Simulation summary

rev-vdW-DF2 run on trimethylindium (TMIn) adsorbed on a bare Rh(111) slab, coverage 1.01 per nm², reacted: split into InCH3 (on Rh) and 2 × CH3 (on Rh), 2 In-C bonds opened finished: shortest bond from adsorbate In to surface Rh = 2.66 Å